Simulation summary

[PBE] ordered Hf₀.₅Zr₀.₅SiO₄ (space group I4̄m2), Al on the Si site (site 2 of 2), 1 in 6: lattice constant a = 6.657 Å, lattice constant c = 6.073 Å, mean distance from the doped site to its 4 nearest neighbours = 1.742 Å, change in volume per atom = 1.175 %